BaFe2P2 in I4/mmm / r²SCAN / strain ε of the best symmetry-retaining coincidence lattice with Fe(001) 4.0 % / area of the smallest cell lattice-matched to iron (001) to within 2% 74 Å² / strain ε at the optimal simple lattice match with Fe(001) 4.0 %
trirutile LiFe$_2$F$_6$ in P4$_2$nm, No. 102 / r²SCAN+U / strain ε of the best symmetry-retaining coincidence lattice with Fe(001) 13.1 %
V$_2$SiO$_4$ in Fd-3m, No. 227 / r²SCAN / strain ε of the best symmetry-retaining coincidence lattice with Fe(001) 1.2 % / area of the smallest cell lattice-matched to iron (001) to within 2% 33 Å² / misfit strain for the best simple symmetry-preserving match to Fe(001) 1.2 % / strain ε at the optimal simple lattice match with Fe(001) 1.2 %